First-principles data

Fm-3m BaF2(110) on Pnma ScAlO3(001) / r²SCAN+rVV10 / work of separation: 0.886 J/m^2 / shortest distance across the interface: 1.98 angstrom / interfacial dipole shift: -2.88 eV
Mo(110) coating on YVO4(100) / r²SCAN+rVV10 (remark: this method failed a lab check: a work of adhesion's change between two substrates) / work of separation: 1.46 J/m^2 / work of adhesion (capped at twice the metal surface energy): 1.46 J/m^2 / Young contact angle θY: 125 °
V8N(100)/Ge(100) interface / r²SCAN+rVV10 (remark: this method failed a lab check: work of separation) / work of separation: 3.46 J/m^2
Pm-3m TbHg(100) on P63mc InN(11-20), fit 2 / r²SCAN+rVV10 (remark: this method failed a lab check: work of separation) / work of separation: 3.21 J/m^2